Relaxed structures from a DFT study of these cases:
- an O vacancy with added 2 H near the interface of Si4O5N2 on Si(001)
- an O vacancy near the interface of Si4O5N2 on Si(001)

They can include metastable forms and reference structures, such as a clean host or a free molecule. Learned potentials proposed many of the starting structures, and made any amorphous part.

A periodic cell (H8N22O53Si154, charge +1, net moment 1 μB), relaxed in r2SCAN:
237
Lattice="11.5491 0 0 0 11.5491 0 -0.5436 -0.5228 28.8671" pbc="T T T"
O 10.887 7.378 0.189
O 3.285 11.32 0.331
O 0.378 11.351 0.31
Si 10.285 11.414 0.527
Si 9.278 3.875 0.627
O 5.127 6.04 0.593
Si 4.926 11.271 0.648
Si 2.215 3.574 0.688
Si 4.545 7.55 0.655
Si 5.22 3.311 0.848
Si 9.444 7.475 1.043
Si 2.252 7.594 1.038
Si 1.828 11.353 1.133
Si 9.544 1.793 1.819
O 5.57 8.096 1.798
Si 5.459 5.266 2.048
Si 1.777 5.532 2.042
Si 9.525 9.597 1.999
Si 5.479 1.473 2.141
Si 1.827 1.829 2.239
Si 9.338 5.543 2.27
Si 5.523 9.672 2.294
Si 1.796 9.428 2.396
Si 7.574 1.716 3.272
Si 11.339 1.851 3.413
Si 7.357 5.626 3.448
Si 11.381 5.553 3.437
Si 7.591 9.66 3.417
Si 3.634 5.562 3.515
Si 11.32 9.449 3.534
Si 3.687 1.719 3.634
Si 3.676 9.555 3.743
Si 7.481 3.647 4.731
Si 7.476 7.618 4.73
Si 7.567 -0.061 4.839
Si 11.337 7.487 4.821
Si 11.35 11.443 4.792
Si 3.685 3.679 4.913
Si 11.356 3.691 4.856
Si 3.684 7.506 4.883
Si 3.634 11.439 5.052
Si 9.391 7.518 6.146
Si 1.724 3.662 6.219
Si 5.632 3.657 6.206
Si 9.396 3.685 6.16
Si 1.718 7.513 6.186
Si 5.62 7.545 6.198
Si 5.642 11.418 6.234
Si 9.466 11.431 6.203
Si 1.659 11.418 6.252
Si 5.636 5.601 7.544
Si 9.402 5.606 7.539
Si 1.696 9.452 7.527
Si 9.433 9.461 7.514
Si 1.708 1.768 7.601
Si 5.614 1.764 7.594
Si 9.44 1.782 7.573
Si 1.723 5.595 7.56
Si 5.603 9.467 7.556
Si 7.524 1.744 8.944
Si 3.662 1.752 8.904
Si 3.677 5.582 8.883
Si 7.517 5.597 8.944
Si 11.341 5.596 8.915
Si 3.632 9.461 8.862
Si 7.524 9.463 8.909
Si 11.35 9.455 8.898
Si 11.354 1.758 8.952
Si 3.648 -0.178 10.232
Si 3.639 7.528 10.208
Si 7.512 -0.182 10.307
Si -0.186 3.668 10.293
Si 3.664 3.658 10.271
Si 7.507 3.658 10.287
Si -0.182 7.547 10.257
Si 7.518 7.546 10.268
Si -0.182 11.36 10.296
Si 1.776 -0.177 11.641
Si 5.533 -0.191 11.616
Si 5.58 3.649 11.64
Si 9.431 3.611 11.619
Si 1.75 7.502 11.623
Si 5.546 7.568 11.562
Si 9.456 7.553 11.609
Si 9.448 -0.197 11.662
Si 1.749 3.649 11.651
Si 9.487 5.574 12.849
Si 5.556 5.648 12.879
Si 1.731 1.725 13.045
Si 5.538 1.701 13.003
Si 9.43 1.713 13.037
Si 1.731 5.571 13.001
Si 1.844 9.436 12.978
Si 5.532 9.447 12.989
Si 9.432 9.44 13.036
Si 7.547 5.66 14.08
Si 7.46 1.621 14.346
Si -0.243 5.437 14.31
Si 3.696 5.639 14.32
Si -0.084 9.396 14.265
Si -0.198 1.708 14.425
Si 3.648 1.8 14.437
Si 7.427 9.433 14.35
Si 3.698 9.412 14.497
Si 7.396 3.726 15.305
Si -0.107 7.418 15.512
Si 7.582 7.448 15.588
Si -0.266 11.251 15.709
Si 3.679 -0.135 15.798
Si 3.653 3.787 15.777
Si 7.472 -0.267 15.858
Si -0.261 3.589 15.858
Si 3.773 7.441 15.881
Si 9.558 8.038 16.706
Si 9.098 3.717 16.83
Si 5.711 4.368 16.807
Si 1.7 6.91 16.921
Si 9.429 10.429 16.921
Si 1.639 0.118 16.97
Si 5.833 6.739 16.964
H 1.623 1.616 17.101
Si 1.72 4.371 17.052
Si 5.541 -0.129 17.267
N 9.17 5.188 17.541
O 8.389 2.402 17.715
O 5.291 10.033 18.19
O 6.163 3.812 18.33
O 1.409 7.918 18.262
N 5.704 1.223 18.443
N 9.763 7.721 18.425
O 6.261 7.002 18.539
Si 7.004 2.44 18.56
O 2.009 3.7 18.559
O 9.516 10.407 18.629
Si 9.663 6.028 18.826
Si 1.854 0.069 19.291
O 11.134 5.566 19.449
Si 9.345 8.988 19.452
N 3.541 -0.082 19.623
Si 4.439 9.962 19.568
Si 1.864 8.269 19.737
O 3.428 8.688 19.742
Si 4.59 1.318 19.785
Si 7.135 7.094 19.9
N 1.075 1.525 20.048
N 7.769 8.731 20.042
Si 10.903 1.643 20.088
O 7.515 2.254 20.093
Si 1.997 3.113 20.054
N 8.52 6.048 20.132
N 1.289 10.026 20.326
N 3.534 2.534 20.583
H 9.477 -0.098 20.773
O 10.465 0.093 20.843
Si 0.4 5.709 20.827
O 1.383 7.09 20.751
O 10.33 9.138 20.833
O 5.441 9.865 20.831
O 7.727 -0.271 20.949
O 1.328 4.324 20.979
H 6.147 6.891 20.964
Si 7.032 9.79 21.132
H 2.007 10.166 21.051
O 10.259 2.632 21.176
N 5.422 1.165 21.339
Si 7.099 1.232 21.277
Si -0.18 10.255 21.31
Si 9.004 5.744 21.726
H 2.985 0.511 22.1
Si 3.94 1.628 22.088
N 10.743 5.893 22.057
O 8.551 4.272 22.261
Si 9.208 2.824 22.435
O 7.991 1.746 22.52
O 8.117 6.798 22.576
O 7.296 9.328 22.663
O 0.415 10.629 22.737
O 5.627 7.472 23.385
Si 7.214 7.862 23.369
O 3.983 2.083 23.645
O 10.076 2.59 23.75
H 1.238 4.752 23.794
Si 10.954 6.201 23.75
O 10.809 7.804 24.055
H 7.043 4.467 24.328
O 3.205 8.138 24.327
Si 0.952 11.034 24.294
O 2.466 0.05 24.381
N 0.847 5.5 24.352
O 9.635 5.6 24.491
Si 4.682 7.545 24.704
O 0.007 0.688 24.765
Si 3.58 1.115 24.943
N 7.819 7.793 24.964
Si 10.4 1.769 25.1
N 0.847 9.557 25.116
N 7.096 5 25.184
Si 10.871 8.81 25.341
O 4.881 0.302 25.441
O 4.581 6.056 25.373
Si 8.37 6.129 25.36
O 9.767 9.986 25.401
Si 2.177 8.57 25.534
O 9.132 0.967 25.683
N 5.342 8.646 25.842
Si 1.34 5.613 26.011
N 7.235 10.575 26.042
O 3.012 2.043 26.127
O 10.881 2.878 26.13
Si 7.019 8.857 26.08
Si 5.717 5.184 26.184
O 1.778 7.157 26.213
Si 8.858 11.032 26.278
O 2.48 4.551 26.45
O 2.936 9.467 26.626
Si 5.901 -0.055 26.681
O 10.84 7.975 26.714
N 5.096 3.71 26.809
N 8.853 6.196 26.981
Si 3.401 3.351 27.053
N 0.004 5.339 27.062
Si 4.409 9.138 27.188
O 6.461 1.324 27.31
O 6.272 6.076 27.431
Si -0.395 3.718 27.47
Si 10.437 6.581 27.461
O 7.417 8.413 27.593
Si 6.094 2.789 27.94
N 5.073 10.56 27.898
O 9.208 10.974 27.855
Si 7.601 6.826 27.991
O 0.758 2.886 28.213
O 4.283 7.906 28.203
O 7.491 3.45 28.421
O 9.96 3.748 28.52
H 1.199 7.318 28.546
N 3.209 3.006 28.755

A periodic cell (H8N22O53Si154, charge +2), relaxed in r2SCAN:
237
Lattice="11.5491 0 0 0 11.5491 0 -0.5436 -0.5228 28.8671" pbc="T T T"
O 10.907 7.357 0.152
O 3.305 11.328 0.361
O 0.394 11.356 0.353
Si 9.291 3.859 0.525
O 5.14 6.031 0.59
Si 4.585 7.553 0.627
Si 4.954 11.273 0.61
Si 10.298 11.378 0.562
Si 2.224 3.605 0.746
Si 5.172 3.282 0.804
Si 9.463 7.469 0.988
Si 2.291 7.597 1.02
Si 1.85 11.364 1.145
Si 9.576 1.8 1.803
O 5.609 8.096 1.779
Si 5.483 5.24 2.022
Si 9.555 9.563 2.023
Si 5.503 1.471 2.139
Si 1.836 5.563 2.099
Si 9.408 5.524 2.205
Si 1.861 1.837 2.286
Si 5.557 9.666 2.281
Si 1.825 9.415 2.4
Si 7.606 1.72 3.253
Si 11.359 1.855 3.413
Si 7.417 5.592 3.393
Si 11.414 5.553 3.432
Si 7.619 9.649 3.418
Si 3.696 5.561 3.533
Si 11.351 9.445 3.54
Si 3.729 1.704 3.647
Si 3.707 9.549 3.735
Si 7.514 3.645 4.724
Si 7.513 7.593 4.703
Si 7.599 -0.062 4.827
Si 11.375 7.484 4.83
Si 11.376 11.441 4.798
Si 3.721 3.675 4.926
Si 11.384 3.697 4.864
Si 3.732 7.507 4.896
Si 3.673 11.419 5.066
Si 9.418 7.519 6.133
Si 1.759 3.662 6.222
Si 5.671 3.652 6.208
Si 9.424 3.686 6.159
Si 1.758 7.516 6.185
Si 5.671 7.541 6.191
Si 5.685 11.412 6.23
Si 9.488 11.433 6.199
Si 1.686 11.419 6.25
Si 5.662 5.602 7.54
Si 9.432 5.612 7.531
Si 1.732 9.456 7.531
Si 9.46 9.463 7.505
Si 1.742 1.767 7.604
Si 5.644 1.757 7.593
Si 9.47 1.784 7.569
Si 1.757 5.601 7.56
Si 5.645 9.466 7.552
Si 3.695 1.734 8.906
Si 7.555 1.738 8.938
Si -0.168 1.757 8.945
Si 3.71 5.596 8.882
Si 7.547 5.606 8.933
Si 11.369 5.608 8.904
Si 3.673 9.471 8.858
Si 7.559 9.467 8.907
Si 11.373 9.461 8.89
Si 3.689 3.658 10.239
Si 3.67 7.548 10.205
Si -0.151 7.555 10.246
Si -0.152 -0.185 10.289
Si 3.674 -0.185 10.259
Si 7.539 -0.179 10.305
Si -0.155 3.676 10.272
Si 7.534 3.664 10.263
Si 7.542 7.552 10.26
Si 5.575 -0.184 11.638
Si 1.784 3.634 11.621
Si 9.458 3.616 11.595
Si 5.602 3.662 11.604
Si 1.778 7.52 11.616
Si 5.577 7.611 11.567
Si 9.481 7.563 11.595
Si 1.782 -0.196 11.665
Si 9.477 -0.188 11.653
Si 9.508 5.58 12.823
Si 5.544 5.663 12.827
Si 1.779 5.563 12.941
Si 1.755 1.729 13.037
Si 5.556 1.743 12.986
Si 9.465 1.727 13.02
Si 1.845 9.418 13.024
Si 9.464 9.45 13.022
Si 5.574 9.471 13.039
Si 7.534 5.717 14.023
Si -0.184 5.403 14.243
Si 7.488 1.692 14.325
Si 3.712 5.657 14.303
Si -0.108 9.349 14.312
Si -0.173 1.664 14.427
Si 3.674 1.795 14.429
Si 7.51 9.52 14.386
Si 3.716 9.454 14.526
Si 7.36 3.809 15.28
Si -0.089 7.337 15.504
Si 7.539 7.501 15.548
Si 3.646 3.791 15.735
Si -0.166 11.204 15.716
Si 3.694 -0.097 15.836
Si -0.212 3.58 15.822
Si 7.503 -0.152 15.858
Si 3.755 7.462 15.862
Si 9.123 3.865 16.738
Si 5.666 4.409 16.809
Si 9.512 7.085 16.752
Si 5.801 6.771 16.936
Si 1.707 6.891 16.944
H 1.612 1.68 16.959
Si 9.512 -0.244 17.122
Si 1.685 0.185 17.052
Si 1.752 4.372 17.073
Si 5.579 -0.052 17.298
N 9.33 5.436 17.39
H 9.755 1.07 17.719
O 8.385 2.792 17.786
O 1.393 7.877 18.223
O 5.375 10.098 18.183
O 6.104 3.923 18.347
N 5.748 1.322 18.422
N 9.776 7.652 18.381
O 9.421 10.258 18.369
O 2.074 3.707 18.542
O 6.315 6.963 18.48
Si 6.994 2.582 18.617
Si 9.722 6.027 18.939
H 10.38 2.17 19.133
Si 1.887 0.013 19.412
Si 9.365 8.98 19.358
O 11.156 5.467 19.454
Si 4.452 9.961 19.543
N 3.614 -0.061 19.59
O 3.434 8.696 19.557
Si 1.823 8.42 19.69
Si 4.633 1.338 19.796
Si 7.15 7.068 19.874
N 7.798 8.674 19.987
N 1.195 1.556 20.081
O 7.547 2.292 20.103
Si 2.063 3.106 20.058
N 8.502 5.933 20.11
N 1.227 10.04 20.056
Si 11.031 1.618 20.319
O 10.623 0.089 20.634
N 3.628 2.591 20.574
O 1.351 7.156 20.677
O 10.353 9.124 20.685
O 7.641 -0.308 20.823
Si 0.468 5.74 20.817
O 5.44 9.747 20.8
H 6.144 6.839 20.911
O 1.41 4.369 20.951
Si 7.043 9.757 21.062
Si -0.13 10.299 21.086
Si 7.153 1.183 21.247
N 5.47 1.174 21.34
O 10.503 2.519 21.559
Si 9.012 5.662 21.728
N 10.753 5.883 22.023
H 3.022 0.558 22.071
Si 3.992 1.656 22.078
O 8.582 4.188 22.238
O 8.046 1.648 22.507
O 8.098 6.727 22.542
Si 9.241 2.75 22.552
O 7.321 9.286 22.597
O 0.441 10.513 22.602
Si 7.219 7.836 23.309
O 5.629 7.45 23.355
O 4.008 2.092 23.651
Si 10.952 6.202 23.711
H 1.195 4.713 23.771
O 9.824 2.682 24.036
O 10.793 7.79 24.049
Si 0.928 10.989 24.103
O 2.426 0.059 24.331
H 7.056 4.418 24.345
N 0.846 5.494 24.312
O 3.209 8.141 24.304
O -0.08 0.631 24.525
O 9.635 5.591 24.459
Si 4.683 7.549 24.664
Si 3.553 1.094 24.897
N 7.812 7.782 24.918
Si 10.462 1.723 25.145
N 0.848 9.565 25.062
N 7.094 4.99 25.178
Si 8.369 6.127 25.315
Si 10.888 8.809 25.313
O 4.854 0.279 25.427
O 4.577 6.071 25.371
O 9.761 9.957 25.439
Si 2.166 8.574 25.491
N 5.348 8.66 25.803
O 9.283 0.956 25.944
Si 1.331 5.609 25.963
Si 7.029 8.865 26.024
N 7.255 10.59 26.029
O 3.01 2.012 26.121
O -0.309 2.737 26.115
Si 5.712 5.191 26.163
O 1.777 7.149 26.179
Si 8.887 10.995 26.339
O 2.451 4.534 26.44
Si 5.904 -0.051 26.636
O 2.925 9.444 26.619
O 10.875 7.971 26.698
N 5.073 3.719 26.799
N 8.853 6.213 26.943
Si 3.381 3.336 27.008
N -0.006 5.315 27.024
Si 4.412 9.139 27.143
O 6.462 1.331 27.283
Si -0.382 3.684 27.406
O 6.27 6.065 27.429
Si 10.444 6.576 27.409
O 7.405 8.418 27.552
Si 6.047 2.778 27.909
Si 7.603 6.838 27.939
N 5.075 10.564 27.874
O 9.164 10.818 27.933
O 9.777 3.633 28.194
O 4.314 7.921 28.193
O 0.607 2.946 28.433
O 7.363 3.469 28.542
H 1.211 7.294 28.535
N 3.16 3.002 28.734

A periodic cell (H8N22O53Si154, charge +2), relaxed in r2SCAN:
237
Lattice="11.5491 0 0 0 11.5491 0 -0.5436 -0.5228 28.8671" pbc="T T T"
O 10.909 7.28 0.166
O 0.395 11.347 0.346
O 3.31 11.328 0.365
Si 10.298 11.394 0.537
Si 9.296 3.839 0.55
O 5.16 6.017 0.605
Si 4.957 11.261 0.62
Si 2.22 3.566 0.692
Si 4.59 7.532 0.652
Si 5.198 3.273 0.811
Si 9.464 7.437 0.992
Si 2.287 7.581 1.01
Si 1.849 11.352 1.14
Si 9.566 1.787 1.821
O 5.574 8.072 1.839
Si 5.485 5.225 2.039
Si 9.552 9.555 1.989
Si 5.503 1.46 2.147
Si 1.815 5.533 2.059
Si 9.391 5.507 2.226
Si 1.849 1.829 2.271
Si 5.546 9.656 2.299
Si 1.823 9.402 2.393
Si 7.599 1.713 3.268
Si 11.356 1.854 3.416
Si 11.41 5.547 3.427
Si 7.407 5.588 3.414
Si 7.622 9.645 3.408
Si 3.671 5.547 3.517
Si 11.342 9.447 3.522
Si 3.717 1.708 3.639
Si 3.692 9.552 3.743
Si 7.507 3.641 4.738
Si 7.509 7.596 4.706
Si 7.595 -0.072 4.829
Si 11.37 7.485 4.818
Si 11.371 11.438 4.794
Si 3.71 3.674 4.926
Si 11.382 3.698 4.867
Si 3.717 7.498 4.885
Si 3.659 11.427 5.065
Si 9.415 7.525 6.13
Si 9.485 -0.112 6.198
Si 1.753 3.669 6.229
Si 5.658 3.657 6.212
Si 9.422 3.691 6.162
Si 1.748 7.523 6.182
Si 5.657 7.545 6.184
Si 5.674 11.416 6.227
Si 1.676 11.426 6.254
Si 5.654 5.611 7.54
Si 9.429 5.62 7.53
Si 1.727 9.461 7.532
Si 5.633 9.47 7.549
Si 9.457 9.468 7.503
Si 1.735 1.773 7.608
Si 5.635 1.76 7.593
Si 9.466 1.788 7.569
Si 1.752 5.612 7.564
Si 3.688 1.746 8.91
Si 7.548 1.751 8.935
Si 11.374 1.771 8.949
Si 3.705 5.615 8.89
Si 7.541 5.621 8.93
Si 11.363 5.623 8.908
Si 3.665 9.484 8.862
Si 7.552 9.48 8.9
Si 11.367 9.475 8.891
Si 3.686 3.672 10.243
Si -0.157 7.571 10.249
Si 3.669 7.568 10.218
Si -0.158 -0.17 10.291
Si 3.67 -0.172 10.265
Si 7.535 -0.167 10.3
Si -0.161 3.691 10.275
Si 7.529 3.678 10.258
Si 7.538 7.568 10.256
Si 5.575 -0.164 11.639
Si 9.449 3.637 11.594
Si 1.778 3.655 11.623
Si 5.602 3.68 11.606
Si 1.768 7.545 11.623
Si 5.584 7.638 11.575
Si 9.472 7.587 11.597
Si 1.774 -0.175 11.668
Si 9.468 -0.166 11.653
Si 9.499 5.602 12.821
Si 5.548 5.685 12.825
Si 1.77 5.586 12.942
Si 1.749 1.752 13.039
Si 5.563 1.76 12.989
Si 9.457 1.75 13.021
Si 1.834 9.445 13.032
Si 9.457 9.475 13.025
Si 5.589 9.501 13.052
Si 7.533 5.744 14.03
Si -0.197 5.43 14.242
Si 7.49 1.717 14.344
Si 3.711 5.686 14.291
Si -0.124 9.385 14.322
Si -0.184 1.696 14.427
Si 3.675 1.816 14.419
Si 7.524 9.57 14.417
Si 3.717 9.476 14.517
Si 7.356 3.837 15.29
Si -0.102 7.367 15.501
Si 7.536 7.535 15.549
Si 3.642 3.817 15.712
Si -0.184 11.247 15.725
Si 3.707 -0.079 15.82
Si -0.235 3.61 15.824
Si 7.543 -0.103 15.917
Si 3.756 7.488 15.854
Si 9.102 3.893 16.768
Si 5.649 4.445 16.799
Si 9.503 7.123 16.757
Si 5.8 6.807 16.939
Si 1.703 6.91 16.921
Si 1.693 0.199 17.015
H 1.637 1.697 16.957
Si 1.745 4.401 17.035
Si 9.562 -0.151 17.227
Si 5.577 -0.026 17.3
N 9.315 5.474 17.394
O 8.371 2.828 17.833
H 9.86 1.142 17.867
O 1.389 7.879 18.212
O 5.363 10.123 18.181
O 6.068 3.958 18.338
N 5.714 1.348 18.421
N 9.766 7.697 18.386
O 2.092 3.746 18.503
O 6.319 7.006 18.481
O 9.492 10.331 18.462
Si 6.953 2.619 18.629
Si 9.713 6.067 18.94
Si 1.835 0.013 19.359
O 11.15 5.509 19.438
Si 9.384 9.014 19.395
O 3.43 8.701 19.547
Si 4.434 9.98 19.537
N 3.569 -0.055 19.569
Si 1.821 8.421 19.675
Si 4.585 1.343 19.787
Si 7.151 7.114 19.878
N 1.126 1.583 19.967
Si 2.032 3.119 19.997
N 7.804 8.721 20
N 1.203 10.037 20.042
O 7.438 2.351 20.136
N 8.499 5.973 20.113
N 3.579 2.596 20.56
O 1.353 7.16 20.671
O 10.364 9.108 20.735
O 7.614 -0.264 20.846
Si 0.457 5.75 20.805
O 5.426 9.766 20.791
O 1.373 4.356 20.924
H 6.145 6.885 20.914
O 10.742 0.086 21.032
Si 7.027 9.793 21.075
Si -0.095 1.531 21.182
O 10.216 2.591 21.179
Si -0.067 10.208 21.195
N 5.395 1.15 21.34
Si 7.076 1.214 21.26
Si 9.008 5.699 21.73
N 10.755 5.886 22.023
H 2.922 0.576 22.056
Si 3.922 1.649 22.067
O 8.534 4.249 22.273
Si 9.168 2.779 22.425
H 0.6 1.714 22.468
O 7.938 1.721 22.526
O 8.119 6.783 22.537
O 7.294 9.315 22.613
O 0.604 10.296 22.685
Si 7.22 7.86 23.32
O 5.635 7.451 23.37
O 3.975 2.061 23.648
Si 10.963 6.185 23.716
O 9.994 2.567 23.786
H 1.22 4.705 23.758
O 10.816 7.768 24.081
Si 0.987 10.895 24.169
H 7.043 4.434 24.307
N 0.856 5.469 24.313
O 3.212 8.116 24.35
O 2.475 -0.016 24.374
O 9.642 5.569 24.454
O -0.045 0.525 24.573
Si 4.693 7.53 24.684
Si 3.574 1.059 24.909
N 7.825 7.77 24.925
Si 10.464 1.669 25.03
N 7.099 4.971 25.162
N 0.867 9.514 25.172
Si 8.375 6.106 25.31
O 4.893 0.27 25.43
O 4.586 6.043 25.373
Si 10.9 8.768 25.362
O 9.771 9.917 25.464
Si 2.183 8.518 25.559
O 9.219 0.937 25.761
N 5.367 8.631 25.828
O -0.425 2.725 26.046
Si 1.34 5.56 25.967
Si 7.047 8.84 26.042
N 7.262 10.561 26.04
O 3.029 1.968 26.137
Si 5.723 5.163 26.157
O 1.797 7.088 26.226
Si 8.889 11.001 26.295
O 2.465 4.485 26.422
Si 5.923 -0.07 26.649
O 10.873 7.917 26.735
O 2.946 9.384 26.684
N 5.091 3.689 26.796
N 8.856 6.162 26.942
Si 3.4 3.3 27.009
N -0.001 5.256 27.018
Si 4.447 9.109 27.176
O 6.485 1.307 27.3
Si -0.38 3.62 27.374
O 6.278 6.038 27.424
Si 10.447 6.51 27.422
O 7.437 8.388 27.564
Si 6.073 2.762 27.911
Si 7.613 6.801 27.94
N 5.093 10.549 27.89
O 9.194 10.932 27.895
O 4.382 7.902 28.237
O 0.688 2.855 28.303
O 9.853 3.59 28.281
O 7.406 3.458 28.507
H 1.206 7.297 28.53
N 3.189 2.986 28.739

A periodic cell (H8N22O53Si154, charge +1, net moment 1 μB), relaxed in r2SCAN:
237
Lattice="11.5491 0 0 0 11.5491 0 -0.5436 -0.5228 28.8671" pbc="T T T"
O 10.908 7.322 0.16
O 0.397 11.348 0.318
O 3.3 11.315 0.334
Si 9.294 3.838 0.543
Si 10.304 11.392 0.544
O 5.137 6.024 0.587
Si 4.567 7.539 0.647
Si 4.943 11.257 0.637
Si 2.206 3.582 0.735
Si 5.177 3.281 0.838
Si 9.47 7.455 1.016
Si 2.273 7.585 1.029
Si 1.847 11.351 1.137
Si 9.566 1.786 1.805
O 5.579 8.076 1.806
Si 5.474 5.239 2.031
Si 9.558 9.569 1.997
Si 5.486 1.455 2.143
Si 1.812 5.54 2.072
Si 9.401 5.506 2.212
Si 1.85 1.818 2.264
Si 5.544 9.658 2.283
Si 1.819 9.419 2.389
Si 7.59 1.71 3.258
Si 11.352 1.845 3.415
Si 11.407 5.549 3.44
Si 7.405 5.588 3.399
Si 7.616 9.639 3.403
Si 3.673 5.561 3.527
Si 11.347 9.437 3.534
Si 3.708 1.705 3.651
Si 3.699 9.55 3.738
Si 7.501 3.636 4.724
Si 7.504 7.589 4.7
Si 7.586 -0.075 4.82
Si 11.358 7.481 4.825
Si 11.364 11.434 4.788
Si 3.707 3.673 4.919
Si 11.376 3.686 4.86
Si 3.71 7.506 4.886
Si 3.651 11.424 5.06
Si 9.407 7.513 6.138
Si 1.746 3.661 6.227
Si 5.653 3.652 6.209
Si 9.413 3.681 6.158
Si 1.741 7.512 6.189
Si 5.653 7.537 6.186
Si 5.666 11.406 6.225
Si 9.479 11.424 6.194
Si 1.671 11.414 6.252
Si 5.653 5.601 7.543
Si 9.417 5.607 7.535
Si 1.71 9.453 7.532
Si 9.445 9.458 7.507
Si 5.631 1.749 7.589
Si 1.726 1.761 7.604
Si 9.455 1.775 7.566
Si 1.743 5.6 7.567
Si 5.627 9.46 7.55
Si 3.681 1.732 8.908
Si 7.539 1.737 8.939
Si 11.367 1.756 8.949
Si 3.697 5.596 8.892
Si 7.533 5.603 8.941
Si 11.354 5.603 8.914
Si 3.652 9.469 8.86
Si 7.543 9.465 8.908
Si 11.358 9.458 8.898
Si 3.682 3.652 10.25
Si 3.658 7.552 10.22
Si -0.174 -0.186 10.299
Si 7.525 -0.183 10.31
Si -0.176 3.67 10.286
Si 7.522 3.658 10.27
Si -0.173 7.554 10.26
Si 7.53 7.552 10.269
Si 3.659 11.36 10.264
Si 5.56 -0.186 11.642
Si 1.77 3.634 11.625
Si 9.437 3.617 11.61
Si 5.595 3.658 11.615
Si 1.758 7.518 11.627
Si 5.568 7.611 11.578
Si 9.462 7.564 11.612
Si 1.766 -0.194 11.668
Si 9.457 -0.185 11.668
Si 9.486 5.58 12.842
Si 5.546 5.661 12.839
Si 1.74 1.73 13.045
Si 5.556 1.732 12.998
Si 9.436 1.729 13.04
Si 1.76 5.559 12.956
Si 1.819 9.423 13.034
Si 9.443 9.452 13.042
Si 5.576 9.474 13.056
Si 7.521 5.716 14.044
Si -0.206 5.407 14.251
Si 3.704 5.645 14.295
Si -0.131 9.358 14.329
Si -0.194 1.687 14.424
Si 7.47 1.688 14.361
Si 3.669 1.799 14.42
Si 7.503 9.528 14.424
Si 3.702 9.441 14.515
Si 7.346 3.808 15.309
Si -0.115 7.343 15.521
Si 7.529 7.502 15.578
Si 3.632 3.786 15.741
Si -0.214 11.232 15.722
Si 3.712 -0.104 15.813
Si -0.251 3.586 15.844
Si 7.505 -0.152 15.93
Si 3.752 7.451 15.85
Si 9.093 3.86 16.768
Si 5.638 4.41 16.815
Si 9.496 7.086 16.771
Si 1.711 6.848 16.893
Si 5.784 6.767 16.947
Si 1.689 0.22 16.966
H 1.628 1.717 16.957
Si 1.728 4.358 17.053
Si 9.523 -0.199 17.208
Si 5.549 -0.063 17.321
N 9.297 5.439 17.423
O 8.365 2.788 17.846
H 9.829 1.075 17.916
O 1.438 7.813 18.234
O 5.292 10.097 18.235
O 6.056 3.921 18.368
N 9.772 7.654 18.424
N 5.696 1.312 18.46
O 6.267 6.976 18.511
O 9.545 10.275 18.468
Si 6.949 2.588 18.635
O 2.041 3.747 18.563
Si 9.687 6.021 18.961
H 0.379 9.922 19.067
Si 1.874 0.12 19.299
Si 9.338 8.966 19.399
O 11.121 5.455 19.482
Si 4.414 9.979 19.61
N 3.543 -0.062 19.659
Si 1.835 8.28 19.702
O 3.384 8.716 19.737
Si 4.587 1.348 19.827
Si 7.113 7.076 19.891
N 1.033 10.007 19.859
N 1.113 1.57 20.025
N 7.763 8.696 20.003
O 7.462 2.314 20.141
Si 2.007 3.123 20.056
N 8.467 5.945 20.135
Si 10.915 1.553 20.201
N 3.555 2.582 20.594
O 1.323 7.111 20.726
O 7.6 -0.286 20.846
O 10.322 9.102 20.761
O 10.61 0.096 20.873
Si 0.407 5.693 20.856
H 6.12 6.865 20.944
O 5.413 9.773 20.853
O 1.361 4.343 20.994
Si 7.021 9.773 21.099
Si -0.184 10.27 21.195
Si 7.089 1.199 21.277
O 10.3 2.628 21.251
N 5.404 1.173 21.375
Si 8.969 5.675 21.755
N 10.712 5.864 22.049
H 2.93 0.586 22.102
Si 3.925 1.66 22.11
O 8.513 4.214 22.282
O 8.003 1.671 22.521
Si 9.202 2.768 22.457
O 8.088 6.765 22.552
O 7.317 9.305 22.626
O 0.646 10.399 22.568
Si 7.211 7.853 23.347
O 5.625 7.462 23.373
O 3.975 2.092 23.677
Si 10.932 6.183 23.739
O 10.003 2.623 23.829
H 1.124 4.648 23.803
O 10.79 7.778 24.047
Si 0.999 10.932 24.128
H 7.038 4.423 24.342
N 0.834 5.473 24.314
O 3.21 8.121 24.32
O 2.48 0.009 24.367
O -0.042 0.57 24.454
O 9.611 5.577 24.472
Si 4.686 7.538 24.694
Si 3.575 1.083 24.941
N 7.812 7.779 24.944
Si 10.491 1.688 25.04
N 0.855 9.524 25.078
N 7.08 4.982 25.183
Si 8.351 6.114 25.345
Si 10.885 8.781 25.331
O 4.893 0.288 25.434
O 4.575 6.055 25.379
O 9.77 9.939 25.431
Si 2.174 8.534 25.521
O 9.258 0.937 25.762
N 5.349 8.649 25.827
Si 1.325 5.57 25.975
N 7.259 10.578 26.038
O -0.354 2.712 26.052
Si 7.028 8.856 26.061
O 3.009 1.985 26.153
Si 5.704 5.172 26.184
O 1.774 7.109 26.185
Si 8.89 11.006 26.302
O 2.452 4.499 26.422
O 2.925 9.416 26.635
Si 5.916 -0.058 26.669
O 10.87 7.925 26.696
N 5.072 3.699 26.811
Si 3.381 3.318 27.044
N -0.02 5.267 27.015
N 8.845 6.187 26.962
Si 4.415 9.129 27.175
O 6.477 1.325 27.304
Si -0.384 3.623 27.385
O 6.27 6.064 27.429
Si 10.44 6.532 27.427
O 7.418 8.404 27.577
Si 6.052 2.771 27.943
N 5.077 10.557 27.885
O 9.199 10.914 27.887
Si 7.602 6.819 27.974
O 9.8 3.563 28.205
O 4.32 7.903 28.207
O 0.662 2.885 28.345
O 7.381 3.477 28.527
H 1.208 7.282 28.536
N 3.167 2.999 28.751
